Simulation summary

r²SCAN-D4/SMD//B3LYP-D4 with no outer waters run on 2H⁺/2e⁻ reduction of [Sn(C₆H₄O₂)(OH)₃(H₂O)]⁻ to [Sn(C₆H₄O₂)(OH)]⁻ and 3 H₂O in water, ligand, in any protonation state: catecholate (remark: the same calculation in ωB97M-V/SMD missed its lab check; the method's mean absolute error on like measurements is 0.26 V) finished: standard-state reduction potential referenced to SHE = 0.14 V